Simulation summary

With RPBE at r2SCAN's lattice, we obtain for the Bi–C complex (Bi(Si)–C(i)) in diamond cubic Si (Fd-3m, cubic) (charge state +1, Cs symmetry) a mean bond length d_C–Si from the defect C to its 2 nearest Si atoms (64-atom host supercell, 1×1×1 k-mesh) of 1.760 angstrom. With PBEsol at r2SCAN's lattice, we obtain for interstitial C in zinc-blende SiGe (F-43m) (an ordered alloy, charge +1, C2v symmetry) a mean bond length d_C–Si from the defect C to its 2 nearest Si atoms (64-atom host supercell, 1×1×1 k-mesh) of 1.827 angstrom.